amorphous silicon-tellurium (42 at.% Si and 58 at.% Te) | r2SCAN with HSE06's shift (remark: a learned potential made the glass; this method failed a lab check: Tauc gap, between like materials) | calculated Tauc gap 1.28 eV
a-Pb-Hf-Ge-Te-O (cation ratio Pb:Hf:Ge:Te = 48:20:17:15) | r2SCAN with HSE06's shift (remark: a learned potential made the glass) | calculated Tauc gap 3.53 eV | refractive index at 633 nm 2.196
a-(Ti0.54Hf0.24Zr0.17Si0.05)O2 | r2SCAN with HSE06's shift (remark: a learned potential made the glass) | calculated Tauc gap 4.30 eV | refractive index at 633 nm 2.239
amorphous Hf58Sc30Al12 oxynitride with 43% N | r2SCAN with HSE06's shift (remark: a learned potential made the glass) | calculated Tauc gap 3.43 eV | refractive index at 633 nm 2.362
a-Si36.3Y2.3O31.9N29.5 | r2SCAN with HSE06's shift (remark: a learned potential made the glass) | calculated Tauc gap 4.96 eV | refractive index at 633 nm 1.792
amorphous germanium-tellurium-selenium-sulfur (44 at.% Ge, 24 at.% Te, 14 at.% Se and 18 at.% S) | r2SCAN with HSE06's shift (remark: a learned potential made the glass; this method failed a lab check: Tauc gap, between like materials) | calculated Tauc gap 0.828 eV
a-Zr30.9Hf4.2O54.5N10.4 | r2SCAN with HSE06's shift (remark: a learned potential made the glass) | calculated Tauc gap 3.83 eV | refractive index at 633 nm 2.343
amorphous Si24Ge15Se51S10 | r2SCAN with HSE06's shift (remark: a learned potential made the glass; this method failed a lab check: Tauc gap, between like materials) | calculated Tauc gap 1.98 eV
a-Al-Ba-Si-B-O (cation ratio Al:Ba:Si:B = 54:25:16:5) | r2SCAN with HSE06's shift (remark: a learned potential made the glass) | calculated Tauc gap 5.91 eV | refractive index at 633 nm 1.640
amorphous Nb50Ta50 oxide | r2SCAN with HSE06's shift (remark: a learned potential made the glass) | calculated Tauc gap 4.27 eV | refractive index at 633 nm 2.168
amorphous indium-arsenic-antimony-selenium (14 at.% In, 20 at.% As, 21 at.% Sb and 45 at.% Se) | r2SCAN with HSE06's shift (remark: a learned potential made the glass; this method failed a lab check: Tauc gap, between like materials) | calculated Tauc gap 0.981 eV
a-Sn-Ga-Zn-O (cation ratio Sn:Ga:Zn = 75:13:12) | r2SCAN with HSE06's shift (remark: a learned potential made the glass) | calculated Tauc gap 2.18 eV | refractive index at 633 nm 2.073
a-Si-Al-K-O (cation ratio Si:Al:K = 59:25:16) | r2SCAN with HSE06's shift (remark: a learned potential made the glass) | calculated Tauc gap 6.51 eV | refractive index at 633 nm 1.498
a-Si-Al-Ti-O (cation ratio Si:Al:Ti = 50:40:10) | r2SCAN with HSE06's shift (remark: a learned potential made the glass) | calculated Tauc gap 4.48 eV | refractive index at 633 nm 1.635
amorphous arsenic-antimony-selenium (50 at.% As, 14 at.% Sb and 36 at.% Se) | r2SCAN with HSE06's shift (remark: a learned potential made the glass; this method failed a lab check: Tauc gap, between like materials) | calculated Tauc gap 1.10 eV
a-Hf-Zr-Mg-O (cation ratio Hf:Zr:Mg = 63:30:7) | r2SCAN with HSE06's shift (remark: a learned potential made the glass) | calculated Tauc gap 5.37 eV | refractive index at 633 nm 2.093
a-Si-Zr-Al-O (cation ratio Si:Zr:Al = 53:24:23) | r2SCAN with HSE06's shift (remark: a learned potential made the glass) | calculated Tauc gap 5.66 eV | refractive index at 633 nm 1.649
a-La-Al-Si-Ti-O (cation ratio La:Al:Si:Ti = 68:13:13:6) | r2SCAN with HSE06's shift (remark: a learned potential made the glass) | calculated Tauc gap 4.89 eV | refractive index at 633 nm 1.975
a-Hf-Zr-Si-Y-O (cation ratio Hf:Zr:Si:Y = 45:28:17:10) | r2SCAN with HSE06's shift (remark: a learned potential made the glass) | calculated Tauc gap 5.51 eV | refractive index at 633 nm 2.019
a-La-Ba-Nb-O (cation ratio La:Ba:Nb = 50:38:12) | r2SCAN with HSE06's shift (remark: a learned potential made the glass) | calculated Tauc gap 4.43 eV | refractive index at 633 nm 1.987
a-Ta-Ti-Sc-O (cation ratio Ta:Ti:Sc = 56:37:7) | r2SCAN with HSE06's shift (remark: a learned potential made the glass) | calculated Tauc gap 4.37 eV | refractive index at 633 nm 2.186
a-B-Al-Zn-O (cation ratio B:Al:Zn = 63:21:16) | r2SCAN with HSE06's shift (remark: a learned potential made the glass) | calculated Tauc gap 5.84 eV | refractive index at 633 nm 1.581
amorphous Ge24In19Te57 | r2SCAN with HSE06's shift (remark: a learned potential made the glass; this method failed a lab check: Tauc gap, between like materials) | calculated Tauc gap 0.508 eV
a-Ti-Al-Ge-O (cation ratio Ti:Al:Ge = 60:25:15) | r2SCAN with HSE06's shift (remark: a learned potential made the glass) | calculated Tauc gap 4.10 eV | refractive index at 633 nm 2.156